{"compound": "the reaction cyclo[C(CH2CH2)CH(O)CHCHCHCH]* + O* → cyclo[C(CHCH2)CH(O)CHCHCHCH]* + OH* on Ru(10-15)", "method": "harmonic transition-state theory on optB88-vdW//rev-vdW-DF2", "remark": "the same calculation in rev-vdW-DF2 missed its lab check on barriers; a lower path, on which other bonds change too, may exist", "log10 of the forward rate constant in s⁻¹ (200 °C, per site at unit coverages)": -3.9, "log10 of the forward rate constant in s⁻¹ (300 °C, per site at unit coverages)": -1.0, "log10 of the forward rate constant in s⁻¹ (400 °C, per site at unit coverages)": 1.1, "log10 of the backward rate constant in s⁻¹ (300 °C, per site at unit coverages)": -3.5}
{"compound": "Mo(CO)6* + O* → Mo(CO)5* + CO2* step on the (321) surface of Mo", "method": "harmonic transition-state theory on rev-vdW-DF2", "remark": "this method missed its lab check on barriers; a lower path, on which other bonds change too, may exist", "log10 of the forward rate constant in s⁻¹ (200 °C, per site at unit coverages)": -11.7, "log10 of the forward rate constant in s⁻¹ (300 °C, per site at unit coverages)": -7.5, "log10 of the forward rate constant in s⁻¹ (400 °C, per site at unit coverages)": -4.5, "log10 of the backward rate constant in s⁻¹ (300 °C, per site at unit coverages)": -5.9}
{"compound": "protonation of adsorbed acac by HCOOH* to form Hacac* and HCOO* on Rh(111)", "system": "Hacac: acetylacetone (enol), acac: acetylacetonate", "method": "harmonic transition-state theory on rev-vdW-DF2", "remark": "this method missed its lab check on barriers", "log10 of the forward rate constant in s⁻¹ (200 °C, per site at unit coverages)": 12.4, "log10 of the forward rate constant in s⁻¹ (300 °C, per site at unit coverages)": 12.3, "log10 of the forward rate constant in s⁻¹ (400 °C, per site at unit coverages)": 12.3, "log10 of the backward rate constant in s⁻¹ (300 °C, per site at unit coverages)": 9.2}
{"compound": "dissociation of adsorbed C2H4 into 2 adsorbed CH2 on Cu(111)", "method": "harmonic transition-state theory on RPBE//rev-vdW-DF2", "remark": "the saddle has no imaginary mode on a rigid slab; the reactant is unbound in this method, so this means little", "log10 of the forward rate constant in s⁻¹ (200 °C)": -7.2, "log10 of the forward rate constant in s⁻¹ (300 °C)": -3.8, "log10 of the forward rate constant in s⁻¹ (400 °C)": -1.3}
{"compound": "decomposition of adsorbed SiI3OCH(CH2N(CH3)2)(CH3) to adsorbed SiI2OCH(CH2N(CH3)2)(CH3) and an adsorbed iodine atom on the silicon-terminated (111) surface of NiSi2", "method": "harmonic transition-state theory on RPBE//rev-vdW-DF2", "remark": "the reactant is unbound in this method, so this means little", "log10 of the forward rate constant in s⁻¹ (200 °C)": 10.3, "log10 of the forward rate constant in s⁻¹ (300 °C)": 10.8, "log10 of the forward rate constant in s⁻¹ (400 °C)": 11.2}
{"compound": "the reaction CH3CH(CH3)CH3* → CH3CH(CH2)CH3* + H* on Al/Ni-terminated NiAl(110)", "method": "harmonic transition-state theory on rev-vdW-DF2", "remark": "this method missed its lab check on barriers", "log10 of the forward rate constant in s⁻¹ (200 °C)": -1.1, "log10 of the forward rate constant in s⁻¹ (300 °C)": 1.2, "log10 of the forward rate constant in s⁻¹ (400 °C)": 2.9, "log10 of the backward rate constant in s⁻¹ (300 °C, per site at unit coverages)": 7.3, "log10 of the reaction probability per collision from the gas (300 °C)": -11.0}
{"compound": "the reaction cyclo[CCCHCHCH]* → CHCHCHCC* on Ni/Si-terminated NiSi(111) precovered with 13.0 Si per nm²", "system": "1.16 nm² cell", "method": "harmonic transition-state theory on rev-vdW-DF2", "remark": "this method missed its lab check on clean surfaces' barriers; the surface itself rearranges", "log10 of the forward rate constant in s⁻¹ (200 °C)": -9.7, "log10 of the forward rate constant in s⁻¹ (300 °C)": -5.7, "log10 of the forward rate constant in s⁻¹ (400 °C)": -2.9, "log10 of the backward rate constant in s⁻¹ (300 °C)": 3.2}
{"compound": "CCCCC* decomposition to CCC* + C2* on an Si-terminated PtSi(011) slab with axes labelled so that b < a < c", "method": "harmonic transition-state theory on RPBE//rev-vdW-DF2", "remark": "a much lower path may exist", "log10 of the forward rate constant in s⁻¹ (200 °C)": -18.5, "log10 of the forward rate constant in s⁻¹ (300 °C)": -13.1, "log10 of the forward rate constant in s⁻¹ (400 °C)": -9.2}
{"compound": "reaction Mo(CH3NCH2)(N(CH3)2)* → Mo(N(CH3)2)* + CH3NCH2* on Si-terminated tetragonal MoSi2(112)", "method": "harmonic transition-state theory on r2SCAN+rVV10//rev-vdW-DF2", "remark": "the same calculation in rev-vdW-DF2 missed its lab check on barriers", "log10 of the forward rate constant in s⁻¹ (200 °C)": -0.2, "log10 of the forward rate constant in s⁻¹ (300 °C)": 2.3, "log10 of the forward rate constant in s⁻¹ (400 °C)": 4.1, "log10 of the backward rate constant in s⁻¹ (300 °C, per site at unit coverages)": 6.0}
{"compound": "reaction Sc(acac)2* → Sc(CH3C(O)CHC(CH2)O)(acac)* + H* on Al/Sc-terminated Al3Sc(111)", "system": "acac: acetylacetonate", "method": "harmonic transition-state theory on RPBE//rev-vdW-DF2", "log10 of the forward rate constant in s⁻¹ (200 °C)": 11.2, "log10 of the forward rate constant in s⁻¹ (300 °C)": 11.6, "log10 of the forward rate constant in s⁻¹ (400 °C)": 11.8, "log10 of the backward rate constant in s⁻¹ (300 °C, per site at unit coverages)": 6.9}
{"compound": "reaction Ti(N(CH3)2)2(NH)Cl2* → Ti(N(CH3)2)2Cl2* + NH* on N/Ti-terminated TiN(100)", "method": "harmonic transition-state theory on RPBE//rev-vdW-DF2", "log10 of the forward rate constant in s⁻¹ (200 °C)": -9.6, "log10 of the forward rate constant in s⁻¹ (300 °C)": -5.6, "log10 of the forward rate constant in s⁻¹ (400 °C)": -2.8, "log10 of the backward rate constant in s⁻¹ (300 °C, per site at unit coverages)": 2.0}
{"compound": "AlClF(ads) → AlCl(ads) + F(ads) on Al-terminated γ-TiAl(110)", "method": "harmonic transition-state theory on optB88-vdW//rev-vdW-DF2", "remark": "the same calculation in rev-vdW-DF2 missed its lab check on barriers", "log10 of the forward rate constant in s⁻¹ (200 °C)": 7.2, "log10 of the forward rate constant in s⁻¹ (300 °C)": 8.2, "log10 of the forward rate constant in s⁻¹ (400 °C)": 8.9, "log10 of the backward rate constant in s⁻¹ (300 °C, per site at unit coverages)": 11.1}